- Al1 Fe6 Ga2 (C2/m): r²SCAN largest atomic moment 2.73 μB, magnetisation 1.58 T, size of the spin polarisation at Fermi level 10 %, lead of parallel spins over the best other order 75 meV per magnetic atom
- Ag1 O2 Pt1 (P2/m): HSE06 energy of formation -0.3 eV/atom